bimolecular gas-phase abstraction step CH3 + Si(OCH3)4 → CH4 + Si(OCH2)(OCH3)3
functional: ωB97M-V//ωB97X-D3(BJ)
ratio of the Eckart tunneling-corrected to the uncorrected rate constant for the highest TS at 100 °C: 12
ratio of the Eckart tunneling-corrected to the uncorrected rate constant for the highest TS at 200 °C: 4.1
ratio of the Eckart tunneling-corrected to the uncorrected rate constant for the highest TS at 300 °C: 2.6
ratio of the Eckart tunneling-corrected to the uncorrected rate constant for the highest TS at 400 °C: 2

gas-phase protolysis Ni(Me-amd)2 + HCOOH → Ni(Me-amd)(HCOO) + HMe-amd, HMe-amd: N,N'-dimethylacetamidine, Me-amd: N,N'-dimethylacetamidinate
functional: ωB97M-V//ωB97X-D3(BJ)
remark: spin-contaminated
ratio of the Eckart tunneling-corrected to the uncorrected rate constant for the highest TS at 100 °C: 1
ratio of the Eckart tunneling-corrected to the uncorrected rate constant for the highest TS at 200 °C: 1
ratio of the Eckart tunneling-corrected to the uncorrected rate constant for the highest TS at 300 °C: 1
ratio of the Eckart tunneling-corrected to the uncorrected rate constant for the highest TS at 400 °C: 1

the gas-phase ligand exchange RuOF4 + SiH(CH3)3 → RuH(O)F3 + SiF(CH3)3
functional: ωB97M-V//ωB97X-D3(BJ)
ratio of the Eckart tunneling-corrected to the uncorrected rate constant for the highest TS at 100 °C: 1
ratio of the Eckart tunneling-corrected to the uncorrected rate constant for the highest TS at 200 °C: 1
ratio of the Eckart tunneling-corrected to the uncorrected rate constant for the highest TS at 300 °C: 1
ratio of the Eckart tunneling-corrected to the uncorrected rate constant for the highest TS at 400 °C: 1

gas-phase abstraction Rh(EtCp)(chd) + F → Rh(cyclo[C(CHCH3)CHCHCHCH])(chd) + HF, chd: 1,3-cyclohexadiene
functional: ωB97M-V//ωB97X-D3(BJ)
ratio of the Eckart tunneling-corrected to the uncorrected rate constant for the highest TS at 100 °C: 1
ratio of the Eckart tunneling-corrected to the uncorrected rate constant for the highest TS at 200 °C: 1
ratio of the Eckart tunneling-corrected to the uncorrected rate constant for the highest TS at 300 °C: 1
ratio of the Eckart tunneling-corrected to the uncorrected rate constant for the highest TS at 400 °C: 1

gas-phase reaction Al(CH3)2Cl + H2O2 → Al(CH3)(OOH)Cl + CH4
functional: ωB97M-V//ωB97X-D3(BJ)
ratio of the Eckart tunneling-corrected to the uncorrected rate constant for the highest TS at 100 °C: 1
ratio of the Eckart tunneling-corrected to the uncorrected rate constant for the highest TS at 200 °C: 1
ratio of the Eckart tunneling-corrected to the uncorrected rate constant for the highest TS at 300 °C: 1
ratio of the Eckart tunneling-corrected to the uncorrected rate constant for the highest TS at 400 °C: 1

the gas-phase silylation SnCl4 + Si2Cl6 → Sn(SiCl3)Cl3 + SiCl4
functional: ωB97M-V//ωB97X-D3(BJ)
ratio of the Eckart tunneling-corrected to the uncorrected rate constant for the highest TS at 100 °C: 1
ratio of the Eckart tunneling-corrected to the uncorrected rate constant for the highest TS at 200 °C: 1
ratio of the Eckart tunneling-corrected to the uncorrected rate constant for the highest TS at 300 °C: 1
ratio of the Eckart tunneling-corrected to the uncorrected rate constant for the highest TS at 400 °C: 1

gas-phase ligand-exchange reaction WO(CH3)3Cl + Al(CH3)3 → WO(CH3)4 + Al(CH3)2Cl
functional: ωB97M-V//ωB97X-D3(BJ)
ratio of the Eckart tunneling-corrected to the uncorrected rate constant for the highest TS at 100 °C: 1
ratio of the Eckart tunneling-corrected to the uncorrected rate constant for the highest TS at 200 °C: 1
ratio of the Eckart tunneling-corrected to the uncorrected rate constant for the highest TS at 300 °C: 1
ratio of the Eckart tunneling-corrected to the uncorrected rate constant for the highest TS at 400 °C: 1

insertion WF6(g) + GeH2(g) → W(GeH2F)F5(g)
functional: ωB97M-V//ωB97X-D3(BJ) (ωB97X-V for some structures)
ratio of the Eckart tunneling-corrected to the uncorrected rate constant for the highest TS at 100 °C: 1
ratio of the Eckart tunneling-corrected to the uncorrected rate constant for the highest TS at 200 °C: 1
ratio of the Eckart tunneling-corrected to the uncorrected rate constant for the highest TS at 300 °C: 1
ratio of the Eckart tunneling-corrected to the uncorrected rate constant for the highest TS at 400 °C: 1

abstraction reaction NH2 + Ni(acac)2 → NH3 + Ni(CH3C(O)CHC(CH2)O)(acac) (gas phase), acac: acetylacetonate
functional: ωB97M-V//ωB97X-D3(BJ)
ratio of the Eckart tunneling-corrected to the uncorrected rate constant for the highest TS at 100 °C: 9.2
ratio of the Eckart tunneling-corrected to the uncorrected rate constant for the highest TS at 200 °C: 3.9
ratio of the Eckart tunneling-corrected to the uncorrected rate constant for the highest TS at 300 °C: 2.5
ratio of the Eckart tunneling-corrected to the uncorrected rate constant for the highest TS at 400 °C: 2

gas-phase ligand-exchange reaction Ti(C2H5)Cl3 + Zn(C2H5)2 → Ti(C2H5)2Cl2 + Zn(C2H5)Cl
functional: ωB97M-V//ωB97X-D3(BJ)
ratio of the Eckart tunneling-corrected to the uncorrected rate constant for the highest TS at 100 °C: 1
ratio of the Eckart tunneling-corrected to the uncorrected rate constant for the highest TS at 200 °C: 1
ratio of the Eckart tunneling-corrected to the uncorrected rate constant for the highest TS at 300 °C: 1
ratio of the Eckart tunneling-corrected to the uncorrected rate constant for the highest TS at 400 °C: 1

gas-phase reaction Mo(cyclo[CH2CHCHCHCHCHCH])(CO)2 + Si(NH2)(OSiH3)3 → MoH(NHSi(OSiH3)3)(cyclo[CH2CHCHCHCHCHCH])(CO)2, second reactant: a molecular model of an amino group on oxide; surface modeled: silicon oxynitride
functional: ωB97M-V//ωB97X-D3(BJ)
ratio of the Eckart tunneling-corrected to the uncorrected rate constant for the highest TS at 100 °C: 1.8
ratio of the Eckart tunneling-corrected to the uncorrected rate constant for the highest TS at 200 °C: 1.4
ratio of the Eckart tunneling-corrected to the uncorrected rate constant for the highest TS at 300 °C: 1.3
ratio of the Eckart tunneling-corrected to the uncorrected rate constant for the highest TS at 400 °C: 1.2

the gas-phase abstraction Zr(N(CH3)2)4 + H → Zr(CH3NCH2)(N(CH3)2)3 + H2
functional: ωB97M-V//ωB97X-D3(BJ)
ratio of the Eckart tunneling-corrected to the uncorrected rate constant for the highest TS at 100 °C: 2
ratio of the Eckart tunneling-corrected to the uncorrected rate constant for the highest TS at 200 °C: 1.5
ratio of the Eckart tunneling-corrected to the uncorrected rate constant for the highest TS at 300 °C: 1.4
ratio of the Eckart tunneling-corrected to the uncorrected rate constant for the highest TS at 400 °C: 1.2

gas-phase reaction Al(CH3)2Cl + PH3 → Al(CH3)2(PH2) + HCl
functional: ωB97M-V//ωB97X-D3(BJ)
ratio of the Eckart tunneling-corrected to the uncorrected rate constant for the highest TS at 100 °C: 1
ratio of the Eckart tunneling-corrected to the uncorrected rate constant for the highest TS at 200 °C: 1
ratio of the Eckart tunneling-corrected to the uncorrected rate constant for the highest TS at 300 °C: 1
ratio of the Eckart tunneling-corrected to the uncorrected rate constant for the highest TS at 400 °C: 1

gas-phase abstraction pathway from Ga(CH3)3 + F to Ga(CH2)(CH3)2 + HF
functional: ωB97M-V//ωB97X-D3(BJ)
ratio of the Eckart tunneling-corrected to the uncorrected rate constant for the highest TS at 100 °C: 1
ratio of the Eckart tunneling-corrected to the uncorrected rate constant for the highest TS at 200 °C: 1
ratio of the Eckart tunneling-corrected to the uncorrected rate constant for the highest TS at 300 °C: 1
ratio of the Eckart tunneling-corrected to the uncorrected rate constant for the highest TS at 400 °C: 1

gas-phase reaction SiHClI2 + HCl → SiCl2I2 + H2
functional: ωB97M-V//ωB97X-D3(BJ)
ratio of the Eckart tunneling-corrected to the uncorrected rate constant for the highest TS at 100 °C: 1.9
ratio of the Eckart tunneling-corrected to the uncorrected rate constant for the highest TS at 200 °C: 1.5
ratio of the Eckart tunneling-corrected to the uncorrected rate constant for the highest TS at 300 °C: 1.3
ratio of the Eckart tunneling-corrected to the uncorrected rate constant for the highest TS at 400 °C: 1.2

the gas-phase protolysis WOF4 + HN(CH3)2 → WO(N(CH3)2)F3 + HF
functional: ωB97M-V//ωB97X-D3(BJ)
ratio of the Eckart tunneling-corrected to the uncorrected rate constant for the highest TS at 100 °C: 1
ratio of the Eckart tunneling-corrected to the uncorrected rate constant for the highest TS at 200 °C: 1
ratio of the Eckart tunneling-corrected to the uncorrected rate constant for the highest TS at 300 °C: 1
ratio of the Eckart tunneling-corrected to the uncorrected rate constant for the highest TS at 400 °C: 1

gas-phase reaction MoClF3 + HF → MoF4 + HCl
functional: ωB97M-V//ωB97X-D3(BJ)
ratio of the Eckart tunneling-corrected to the uncorrected rate constant for the highest TS at 100 °C: 1
ratio of the Eckart tunneling-corrected to the uncorrected rate constant for the highest TS at 200 °C: 1
ratio of the Eckart tunneling-corrected to the uncorrected rate constant for the highest TS at 300 °C: 1
ratio of the Eckart tunneling-corrected to the uncorrected rate constant for the highest TS at 400 °C: 1

gas-phase ligand exchange MoCp2Cl2 + BH3 → MoHCp2Cl + BH2Cl
functional: ωB97M-V//ωB97X-D3(BJ)
ratio of the Eckart tunneling-corrected to the uncorrected rate constant for the highest TS at 100 °C: 1.2
ratio of the Eckart tunneling-corrected to the uncorrected rate constant for the highest TS at 200 °C: 1.1
ratio of the Eckart tunneling-corrected to the uncorrected rate constant for the highest TS at 300 °C: 1.1
ratio of the Eckart tunneling-corrected to the uncorrected rate constant for the highest TS at 400 °C: 1.1

the gas-phase protolysis Ni(acac)2 + HCOOH → Ni(HCOO)(acac) + Hacac, Hacac: acetylacetone (enol), acac: acetylacetonate
functional: ωB97M-V//ωB97X-D3(BJ) (ωB97X-V for some structures)
ratio of the Eckart tunneling-corrected to the uncorrected rate constant for the highest TS at 100 °C: 1
ratio of the Eckart tunneling-corrected to the uncorrected rate constant for the highest TS at 200 °C: 1
ratio of the Eckart tunneling-corrected to the uncorrected rate constant for the highest TS at 300 °C: 1
ratio of the Eckart tunneling-corrected to the uncorrected rate constant for the highest TS at 400 °C: 1

gas-phase oxidative addition RhCp + HF → RhHCpF
functional: ωB97M-V//ωB97X-D3(BJ)
κ_Eck at 100 °C for the highest TS along the path on the singlet PES: 1.8
κ_Eck at 200 °C for the highest TS along the path on the singlet PES: 1.5
κ_Eck at 300 °C for the highest TS along the path on the singlet PES: 1.3
κ_Eck at 400 °C for the highest TS along the path on the singlet PES: 1.2

gas-phase protolysis MoHCp(CO)3 + HCOOH → MoH(HCOO)(CO)3 + CpH
functional: ωB97M-V//ωB97X-D3(BJ)
ratio of the Eckart tunneling-corrected to the uncorrected rate constant for the highest TS at 100 °C: 3.8
ratio of the Eckart tunneling-corrected to the uncorrected rate constant for the highest TS at 200 °C: 2.2
ratio of the Eckart tunneling-corrected to the uncorrected rate constant for the highest TS at 300 °C: 1.7
ratio of the Eckart tunneling-corrected to the uncorrected rate constant for the highest TS at 400 °C: 1.5

gas-phase protolysis Ni(CH2CHCH2)Cp + PH3 → Ni(PH2)Cp + CH3CHCH2
functional: ωB97M-V//ωB97X-D3(BJ)
κ_Eck at 100 °C for the highest TS along the path on the singlet PES: 4.6
κ_Eck at 200 °C for the highest TS along the path on the singlet PES: 2.4
κ_Eck at 300 °C for the highest TS along the path on the singlet PES: 1.8
κ_Eck at 400 °C for the highest TS along the path on the singlet PES: 1.5

the gas-phase oxidative addition NiCl2 + N2H4 → Ni(NH2)2Cl2
functional: ωB97M-V//ωB97X-D3(BJ)
remark: spin-contaminated
Eckart tunneling correction factor at 100 °C for the highest transition state on the triplet path: 1
Eckart tunneling correction factor at 200 °C for the highest transition state on the triplet path: 1
Eckart tunneling correction factor at 300 °C for the highest transition state on the triplet path: 1
Eckart tunneling correction factor at 400 °C for the highest transition state on the triplet path: 1

gas-phase reaction WCl6 + H2O2 → W(OOH)Cl5 + HCl
functional: ωB97M-V//ωB97X-D3(BJ) (ωB97X-V for some structures)
ratio of the Eckart tunneling-corrected to the uncorrected rate constant for the highest TS at 100 °C: 1.4
ratio of the Eckart tunneling-corrected to the uncorrected rate constant for the highest TS at 200 °C: 1.2
ratio of the Eckart tunneling-corrected to the uncorrected rate constant for the highest TS at 300 °C: 1.1
ratio of the Eckart tunneling-corrected to the uncorrected rate constant for the highest TS at 400 °C: 1.1